First-principles data

1. chalcopyrite AlLiTe2: derived from first-order quasi-harmonic phonons in HSE06 (with r2SCAN's k-mesh correction) mean linear CTE mismatch with 17 × 10⁻⁶/K at 300 K (HSE06) 5.82 ppm/°C